Simulation summary

Calculations on near-interfacial V_O defect with one N atom added, a-HfO2 on a-SiO2 (5.5 Å into the amorphous HfO2 from interface 1) with r2SCAN meta-GGA (remark: one site in one model; a metastable level in HSE06; the same calculation in HSE06 missed its lab check) yield a (+1/0) charge transition level above the VBM of amorphous HfO2 of 1.03 eV. Calculations on an O vacancy near the interface of amorphous HfO2 on amorphous Al2O3 (0.1 Å into the amorphous Al2O3 from interface 1) with TASK (remark: one site in one model; the defect moves or rebonds away from this site; a lower structure may be missing; the same calculation in HSE06 missed its lab check) yield a (+2/-1) charge transition level above the VBM of amorphous HfO2 of 4.59 eV.